Bi2Sb2TeSe5 in P2/m by r²SCAN+rVV10 -> density 6.76 g/cc, formation energy with respect to competing phases 33 meV atom⁻¹, cohesive energy Ec 2.98 eV/atom
ordered Hf0.5Zr0.5Ni in #38 by r²SCAN -> density 9.89 g/cc, formation energy with respect to competing phases 1 meV atom⁻¹, cohesive energy Ec 5.82 eV/atom, total density of states (TDOS) at EF 0.50 per eV per atom
Ba3In4O9 in #155 by r²SCAN -> density 6.83 g/cc, formation energy with respect to competing phases 18 meV atom⁻¹, cohesive energy Ec 4.82 eV/atom
Sr2Ac4O5S3 in R-3m by r²SCAN -> density 6.74 g/cc, cohesive energy Ec 6.11 eV/atom
BaBeO2 in #63 by r²SCAN -> density 3.93 g/cc, formation energy with respect to competing phases 62 meV atom⁻¹, cohesive energy Ec 5.73 eV/atom
Ti6C5H in #12, no spin by r²SCAN -> density 4.74 g/cc, cohesive energy Ec 6.69 eV/atom, total density of states (TDOS) at EF 0.317 per eV per atom
Cu4Be in #123 by r²SCAN -> density 8.15 g/cc, formation energy with respect to competing phases 8 meV atom⁻¹, total density of states (TDOS) at EF 0.27 per eV per atom
SrMg7Zn16N16 in P-3m1 by r²SCANh -> density 5.66 g/cc, formation energy with respect to competing phases 58 meV atom⁻¹